Simulation summary

Crystal & System & Method & Result \\
\hline
initially bare Cu(111), then modified (added I: 4.6 per nm²) & recoil ejection of I from the surface, kick along the outward normal to the I atom, which has 3 I-Cu bonds to the surface and is outermost, 0.66 nm² cell at 0 K, one trajectory after a recoil of 3.092 eV & r2SCAN molecular dynamics & I restoring force (t = 24.76 fs) 1.47 eV/Å; I restoring force (t = 53.92 fs) 1.37 eV/Å; I restoring force (t = 88.66 fs) 1.10 eV/Å; I restoring force (t = 124.53 fs) 0.78 eV/Å; I restoring force (t = 178.34 fs) 0.45 eV/Å; I restoring force (t = 250.08 fs) 0.25 eV/Å \\
hydrogen-terminated silicon (111) surface (one H per topmost atom) after replacing 0.9 hydrogen atoms per square nanometer with iodine & recoil ejection of I from the surface, 4.247 eV primary knock-on atom I in the topmost position, 1 I–Si bond to the slab, directed along the normal toward vacuum, 1.15 nm² cell, 0 K, one simulation & r2SCAN molecular dynamics & I restoring force (t = 20.59 fs) 1.92 eV/Å; I restoring force (t = 44.79 fs) 1.97 eV/Å; I restoring force (t = 73.39 fs) 1.74 eV/Å; I restoring force (t = 108.59 fs) 1.19 eV/Å; I restoring force (t = 156.99 fs) 0.34 eV/Å \\